Simulation summary

Task: estimate the r2SCAN+rVV10 result for a Bi_Sb center in Pd6SiSb2 (P31m) (substituted fraction x = 1/12).
Answer: density of states within about 0.4 eV of the Fermi level 0.319 states/eV per atom

Task: estimate the HSE06 result for a (110)-oriented Y3AlN surface (Cmcm) (6.8 Å slab).
Answer: density of states within about 0.4 eV of the Fermi level 0.484 states/eV per atom